Calculated properties

4H-carborundum, Mo in an interstitial position, 4H polytype, charge +3, spin 3/2, about C3v symmetry, nucleus: Mo with 6 C at 2.11 to 2.32 Å and 6 Si at 2.27 to 2.56 Å, part of the defect and with the most spin by DD-PBE0 on HSE06 geometries (remark: transition-metal guests' couplings missed their lab check; the ground state is unsure; the orbital term is left out, and may be large) => isotropic ⁹⁵Mo hyperfine coupling a 45.1 MHz, anisotropic ⁹⁵Mo hyperfine constant b (A∥ = a + 2b) -1.78 MHz